Computed values

According to DFT-HSE06, a gadolinium substitutional on yttrium (GdY) in AlB2-type yttrium diboride (on 1 of 18 sublattice sites) has a density of states N(E) averaged over approximately EF ± 0.4 eV of 0.247 states/eV per atom, a degree of spin polarisation around EF of 0.21 %, a net μ_spin per cell of 7.378 Bohr magnetons and a maximum atom-resolved spin moment of 7.084 Bohr magnetons. According to HISS, MgNb2Ir2 (space group P4/mbm) has a density of states N(E) averaged over approximately EF ± 0.4 eV of 0.385 states/eV per atom. According to DFT-r2SCAN, Ca2MnPd9 (space group P4/mmm) has a density of states N(E) averaged over approximately EF ± 0.4 eV of 0.725 states/eV per atom, a degree of spin polarisation around EF of -8.81 % and a maximum atom-resolved spin moment of 4.283 Bohr magnetons. According to DFT-PBEsol, MnPt8 (space group I4/mmm) has a density of states N(E) averaged over approximately EF ± 0.4 eV of 1.143 states/eV per atom, a degree of spin polarisation around EF of 23.85 % and a maximum atom-resolved spin moment of 3.569 Bohr magnetons. According to DFT-PBEsol, Pb substituting for Si (3-fold site) in Sc3Cu4Si4 (space group C2/m) (1 in 12) has a density of states N(E) averaged over approximately EF ± 0.4 eV of 0.269 states/eV per atom. According to DFT-HSE06, Ta4WRu3 (space group I4/mmm) has a density of states N(E) averaged over approximately EF ± 0.4 eV of 0.599 states/eV per atom. At the HSE03 level, a nickel substitutional on gold (NiAu) in Sr4AuZn3 (space group Pmm2) (on 1 of 4 sublattice sites) shows a density of states N(E) averaged over approximately EF ± 0.4 eV of 0.687 states/eV per atom. At the LAK level, La4PdPSeS (space group P2/m) shows a density of states N(E) averaged over approximately EF ± 0.4 eV of 0.623 states/eV per atom.